Computed values

At the PBE+D3(BJ) level, a free-standing 2D crystal of indium monosulfide (two layers, parallel, S over S) shows an ionization potential of 6.2 eV.

According to LDA, a free-standing 2D crystal of GeSb₂S₄ (remark: doubtful) has an ionization potential of 5.2 eV.

At the LDA level, a free-standing 2D crystal of molybdenum disulfide (two layers, parallel, S over a hollow) (remark: doubtful) shows an ionization potential of 5.3 eV.

According to LAK, a free-standing 2D crystal of tungsten disulfide (two layers, turned 180°, S over S) has an ionization potential of 5.7 eV.

According to HSE06@PBE, a free-standing 2D crystal of ordered GaTe₀.₅Se₀.₅ (two layers, parallel, Te over Se) (remark: doubtful) has an ionization potential of 5.8 eV.

At the rev-vdW-DF2 level, a sheet of Bi2SeTe2 (two layers, parallel, Te over Se) (remark: doubtful) shows an ionization potential of 5.9 eV.

According to r2SCAN+rVV10, a free-standing 2D crystal of SbGaSe₂S (two layers, parallel, Se over Se) (remark: doubtful) has an ionization potential of 5.4 eV.

According to PBE+D3(BJ), a free-standing 2D crystal of gallium telluride (two layers, parallel, Te over a hollow) (remark: doubtful) has an ionization potential of 4.8 eV.

At the HSE06@PBE level, a free-standing 2D crystal of Cd₂AsI (two layers, parallel, I over As) (remark: doubtful) shows an ionization potential of 4.6 eV.

According to WC, a sheet of TiSe2 (two layers, parallel, Se over Se) has an ionization potential of 6.0 eV.

At the LDA level, a sheet of WSSe (two layers, parallel, S over a hollow) (remark: doubtful) shows an ionization potential of 4.5 eV.

At the r2SCAN level, a free-standing 2D crystal of thallium(I) oxide (two layers, parallel, Tl over O) shows an ionization potential of 5.0 eV.

At the PBE+D3(BJ) level, a free-standing 2D crystal of PtSeTe (remark: doubtful) shows an ionization potential of 5.6 eV.

At the r2SCAN+D3(BJ) level, a sheet of SnSSe (two layers, turned 180°, Se over Se) (remark: doubtful) shows an ionization potential of 6.6 eV.

According to HSE06, a free-standing 2D crystal of PbBi₂Te₄ (two layers, parallel, Te over Bi) has an ionization potential of 5.4 eV.

According to LDA, a free-standing 2D crystal of Ge₂Sb₂S₅ has an ionization potential of 5.7 eV.

According to optB88-vdW, a free-standing 2D crystal of ordered InTe₀.₅Se₀.₅ (remark: doubtful) has an ionization potential of 5.0 eV.

According to HSEsol, a sheet of CoBr2 (two layers, parallel, Br over Co) (remark: doubtful: the run may have ended in a false, metastable or unconverged electronic or spin state) has an ionization potential of 7.3 eV.

According to HSE03, a free-standing 2D crystal of cadmium chloride (two layers, parallel, Cl over Cd) has an ionization potential of 8.8 eV.

According to r2SCAN+rVV10, a sheet of WSeTe (two layers, turned 180°, Te over a hollow) (remark: doubtful) has an ionization potential of 5.5 eV.

According to PBE+rVV10L, a free-standing 2D crystal of zirconium disulfide (two layers, turned 180°, S over a deeper S) has an ionization potential of 6.3 eV.

At the SCAN level, a free-standing 2D crystal of ordered In₀.₅Ga₀.₅Te (remark: doubtful) shows an ionization potential of 5.6 eV.

At the LDA level, a free-standing 2D crystal of Si₃H (two layers, turned 180°, H over H) shows an ionization potential of 4.7 eV.

At the HSE06@PBE level, a free-standing 2D crystal of ordered In₀.₅Ga₀.₅S (two layers, turned 180°, S over a hollow) (remark: doubtful) shows an ionization potential of 6.8 eV.